{"compound": "InTi₂N MAX phase", "method": "PBEsol+DMFT", "maximum PM-phase persistent d-shell moment [μB]": 0.115, "largest equal-time local magnetic moment of any d shell [μB]": 1.562, "mass enhancement factor": 1.204}
{"compound": "GaBa₃O", "space_group": "Pm3̄m", "method": "PET-OMAD-S (machine-learned potential)", "longitudinal wave velocity of the polycrystalline aggregate [km s⁻¹]": 3.347, "transverse wave speed c_T in a polycrystalline solid [km s⁻¹]": 1.866, "Debye temperature from elastic constants [K]": 196.7}
{"compound": "cubic zinc telluride", "system": "under uniaxial strain of +0.8% in the [111] direction", "method": "r2SCAN", "static dielectric constant ε_0": 10.6, "expt.": "unstrained ZnTe (zincblende, F-43m): static permittivity = 10.1 (single crystal)"}
{"compound": "4H-tin(IV) sulfide", "system": "+3% equibiaxial strain in (0001)", "method": "r2SCAN+D3(BJ)", "average volume per atom [Å^3/atom]": 23.8}
{"compound": "IrHf", "space_group": "P4/mmm", "method": "optB88-vdW", "average volume per atom [Å^3/atom]": 17.4}
{"compound": "Mo₃SnS₆Te₂", "space_group": "P3m1", "method": "rVV10", "remark": "without LO-TO splitting", "top zone-centre optical mode [1/cm]": 401}
{"compound": "CsNaMg2As2", "space_group": "P4mm", "method": "optB88-vdW", "average volume per atom [Å^3/atom]": 28.7}
{"compound": "Ta5Fe", "space_group": "P4/mmm", "method": "HSEsol", "wavenumber of the lowest-lying optical phonon at the Brillouin zone centre (negative if imaginary) [1/cm]": 61.27}